Simulation summary

Ag₂Ga₂Se₃S (space group C2, No. 5), V_S⁰ center, S-rich conditions | HSE06+D3 | defect formation enthalpy ΔHf 2.66 eV
chalcopyrite LiInTe2 (space group I-42d), neutral In vacancy, In-rich | r2SCAN+rVV10 | defect formation enthalpy ΔHf 3.42 eV
Ga27As25N2 (space group P1), neutral Ga vacancy, Ga-rich | r2SCAN | defect formation enthalpy ΔHf 2.97 eV
Lu₂PtN₂ (space group I4/mmm, No. 139), V_N⁰ center, N-rich conditions | r2SCAN | defect formation enthalpy ΔHf 2.24 eV
B2 MgAg (space group Pm-3m, No. 221), V_Mg⁰ center, Mg-rich conditions | r2SCAN | defect formation enthalpy ΔHf 1.59 eV
CaHf4N5 (space group I4/m), neutral N vacancy, N-rich | r2SCAN | defect formation enthalpy ΔHf 3.99 eV
Zr₂InN (space group R-3m, No. 166), V_N⁰ center, N-rich conditions | r2SCAN | defect formation enthalpy ΔHf 4.31 eV
Ca₄Ga₂N (space group I4₁/amd, No. 141), V_N⁰ center, N-rich conditions | r2SCAN | defect formation enthalpy ΔHf 3.25 eV